Calculated properties

Mg6Te5Se [C2/m] was studied in hybrid DFT (HSE06) (remark: doubtful), where its electron effective mass m* equals 0.23 mₑ.
Within rev-vdW-DF2, As2S2Se [R3m] is found to have a polycrystalline shear modulus in the Voigt-Reuss-Hill approximation of 27.91 GPa, a VRH-averaged elastic modulus E of 68.72 GPa, an elastic modulus C11 of 121.9 GPa, an elastic modulus C12 of 31.79 GPa and an elastic modulus C13 of 21.30 GPa.
Ga2MnV3C2 [P-3m1] (P-3m1 chemical order, 0% hetero-pairs) was studied in DFT (PBEsol), where its heat of formation equals -0.5 eV per atom.
Within optB88-vdW, HfTiIr4Zn2 [I-4m2] (remark: doubtful: it includes the strain energy of another functional's geometry) is found to have a ΔE relative to the P4/mmm ordered structure (100% unlike pairs) of 81.09 meV per atom.
Al2O3 [Pnma] was studied in r2SCANh, where its computed lowest direct band-gap energy E_dir equals 5.391 eV. When Al2O3 (sapphire, R-3c) is measured, the band gap is 9.0 eV (300 K).
Within evGW@r2SCAN, Ge3Si3N8 [R3] is found to have a computed bandgap energy of 5.6 eV.
Fe2Ni9Cu [P4/mmm] was studied in EAM (force field), where its elastic modulus C44 equals 117.4 GPa, its polycrystalline Poisson's ratio ν (Hill average) equals 0.302, its vL (polycrystal) equals 5.448 km/s, its transverse wave speed cT in a polycrystalline solid equals 2.900 km/s and its elastic-constant Debye temperature TD equals 432.4 K.
RhTlCs2Cl6 [Fm-3m] was studied in DFT (r2SCAN), where its atomic volume equals 30 Å³/atom.